Computed values

In4GaP4As [Imm2, no. 44] by PBEsol => E_form -0.2 eV/atom
CGeSi8 [R3m] by PET-MAD-S 1.6 (machine-learned potential) => E_form 0.2 eV/atom
NaLaTi2O6 [C2/m] by HSE06 => E_form -3.1 eV/atom
TiNb4CN4 [P3m1, no. 156] by MACE-MPA-0 (machine-learned potential) => E_form -0.9 eV/atom
Li3PS4 (lithium tetrathiophosphate) [I-43m, no. 217] by PET-MAD-S 1.6+D3(BJ) (machine-learned potential) => E_form -1.1 eV/atom
SrCdSn [P6_3mc, no. 186] by WC => E_form -0.6 eV/atom
Be2Zn4Se4STe [P1, no. 1] by SCAN+rVV10 (remark: doubtful: it includes the strain energy of another functional's geometry) => E_form -0.7 eV/atom
MgHfRhGa [F-43m, no. 216] by RPA@r²SCAN => E_form -0.5 eV/atom